Calculated properties

crystal & symmetry & theory & result \\
\hline
Cu2AlGaO4 & P-3m1 & PBE0 & calculated lowest direct bandgap 4.945 eV \\
OsRu3Sb8 & C2/m & PET-OMat-S (machine-learned potential) & volume per atom 21.9 Å^3/atom \\
rhombohedral lead zirconium niobium oxide Pb$_2$ZrNbO$_6$ & R3m & r2SCAN & volume per atom 14.1 Å^3/atom \\
rhombohedral VHfCSi & R3m & CHGNet 0.3.0 (machine-learned potential) & volume per atom 13.6 Å^3/atom \\